Calculated properties

Q: What does DFT-r2SCAN give for Ca<sub>2</sub>NbPt<sub>4</sub>Ge<sub>3</sub> (space group P-4m2)?
A: The ⟨q<sub>Bader</sub>⟩(Ca) is 1.44 e, the ⟨q<sub>Bader</sub>⟩(Nb) is 1.29 e, the ⟨q<sub>Bader</sub>⟩(Pt) is -1.16 e and the ⟨q<sub>Bader</sub>⟩(Ge) is 0.16 e.